Relaxed structures from a DFT study of the aqueous cleavage of the Sn-O bond of Sn(OH)3-OSn(OH)2CH3 (a cluster model of a tin-oxo resist) by H2O2 (keeping its O-O bond); 3 further explicit waters

They can include metastable forms and fragments. Learned potentials proposed many of the starting structures.

An intermediate (1 C, 16 H, 11 O and 2 Sn atoms, singlet), relaxed in B3LYP-D4 in a continuum of water:
30
pbc="F F F"
C -3.219 -2 0.315
Sn -1.208 -1.353 0.113
O -0.621 -1.817 -1.813
O 0.525 -2.175 0.721
O -0.784 0.627 -0.309
Sn 0.989 1.652 -1.149
O -1.245 -0.6 2.3
O -0.18 2.252 -2.691
O 1.346 -0.233 -2.256
O 2.123 0.714 0.374
O 2.605 -0.616 0.069
O 0.971 0.692 2.786
O 2.603 2.487 -2.06
O 0.549 3.073 0.244
H -3.235 -2.815 1.051
H -3.565 -2.345 -0.667
H -3.807 -1.143 0.669
H 0.552 -0.879 -2.192
H 0.545 -2.299 1.684
H -1.351 -1.73 -2.446
H -1.105 2.017 -2.52
H 2.049 -0.666 -1.72
H -0.409 -0.082 2.542
H 1.85 -1.205 0.364
H 1.436 0.696 1.903
H -2.003 -0.036 2.525
H 3.389 2.399 -1.5
H 1.557 0.207 3.387
H -1.146 1.227 0.366
H 0.786 3.952 -0.091

An intermediate (1 C, 16 H, 11 O and 2 Sn atoms, singlet), relaxed in B3LYP-D4 in a continuum of water:
30
pbc="F F F"
C 1.972 -1.915 1.876
Sn 0.58 -1.511 0.314
O 1.681 -2.032 -1.326
O -1.116 -1.428 -0.833
O 0.903 0.588 0.006
Sn -0.303 2.318 -0.349
O -1.601 1.535 1.034
O 0.799 2.457 -2.082
O -1.525 3.822 -0.961
O -0.952 0.82 -3.097
O -1.516 0.877 -1.768
O -0.284 -3.696 0.657
O 0.818 3.44 0.911
O -0.966 -0.801 1.879
H 1.438 -2.372 2.72
H 2.736 -2.599 1.481
H 2.425 -0.961 2.176
H 1.197 -1.868 -2.15
H -1.906 -1.695 -0.337
H -2.524 1.616 0.746
H 0.72 3.346 -2.462
H -2.098 4.117 -0.236
H -0.162 1.428 -2.967
H -0.6 -0.713 2.773
H 0.366 -4.346 0.975
H -1.379 -0.09 -1.406
H 1.483 2.895 1.36
H -0.686 -4.092 -0.135
H 1.776 0.724 -0.4
H -1.278 0.132 1.6

The products' complex (1 C, 16 H, 11 O and 2 Sn atoms, singlet), relaxed in B3LYP-D4 in a continuum of water:
30
pbc="F F F"
C -2.92 -2.666 0.203
Sn -1.261 -1.352 0.183
O -1.27 -0.862 -1.97
O 0.627 -1.946 -0.136
O -1.465 0.63 0.439
Sn 1.903 1.449 -1.084
O -0.707 -1.479 2.388
O 3.433 2.177 -2.17
O 2.426 0.908 0.819
O 0.056 1.313 -2.12
O -0.969 2.207 -1.627
O 0.418 0.887 2.543
O 1.292 3.231 -0.313
O 2.234 -0.408 -1.828
H -3.809 -2.079 -0.062
H -3.009 -3.089 1.211
H -2.73 -3.449 -0.542
H -0.949 -1.57 -2.554
H 1.079 -2.173 0.692
H -0.677 -0.038 -2.133
H 3.479 3.143 -2.084
H 2.814 0.018 0.816
H -0.242 -0.624 2.645
H -1.283 1.7 -0.821
H 1.224 0.925 1.945
H -1.464 -1.579 2.99
H 0.391 3.387 -0.649
H 0.614 1.427 3.322
H -0.922 0.942 1.194
H 1.687 -1.031 -1.299

The products' complex (1 C, 16 H, 11 O and 2 Sn atoms, singlet), relaxed in B3LYP-D4 in a continuum of water:
30
pbc="F F F"
C -3.256 -0.664 -2.546
Sn -2.184 0.09 -0.87
O -1.405 -1.025 0.658
O -1.043 1.765 -0.84
O -0.233 -0.616 -1.931
Sn 2.365 0.238 1.13
O 1.479 1.652 -0.341
O 2.841 -1.193 2.496
O 4.078 0.401 0.046
O 1.585 -1.211 -0.177
O 0.948 -2.333 0.473
O -3.588 0.879 0.401
O 2.725 1.849 2.309
O 0.318 0.445 1.959
H -2.86 -0.177 -3.447
H -4.319 -0.431 -2.405
H -3.092 -1.749 -2.591
H 0.013 -2.011 0.56
H -1.464 2.448 -0.293
H -0.357 -1.438 -2.431
H 3.24 -0.769 3.272
H 4.281 -0.436 -0.4
H 1.91 1.596 -1.209
H -0.388 -0.124 1.509
H -4.441 0.989 -0.048
H 0.472 1.661 -0.515
H 3.678 2.03 2.337
H -2.099 -1.32 1.27
H 0.526 -0.799 -1.286
H 0.271 0.252 2.91

The reactants' complex (1 C, 16 H, 11 O and 2 Sn atoms, singlet), relaxed in B3LYP-D4 in a continuum of water:
30
pbc="F F F"
C -1.757 -1.929 2.806
Sn -0.998 -1.294 0.927
O -2.513 0.416 0.866
O -1.676 -1.431 -0.968
O 0.321 0.316 0.813
Sn 0.595 1.853 -0.745
O 0.217 0.129 -2.119
O -1.463 1.985 -0.858
O 2.533 1.185 -0.672
O 3.175 -1.328 -0.959
O 1.975 -1.852 -1.568
O 0.517 -2.618 0.455
O 0.998 3.069 -2.319
O 0.788 3.291 0.684
H -1.112 -2.735 3.177
H -2.785 -2.282 2.649
H -1.741 -1.061 3.478
H -2.18 1.11 0.189
H -1.451 -2.299 -1.342
H -1.733 2.905 -0.711
H -2.589 0.881 1.716
H 3.115 1.758 -1.195
H -0.595 -0.385 -1.847
H 1.447 -2.188 -0.771
H 2.949 -0.35 -0.847
H 0.945 -0.548 -2.027
H 0.179 3.412 -2.71
H 1.208 0.032 1.095
H 0.986 -2.958 1.234
H 0.642 2.915 1.566
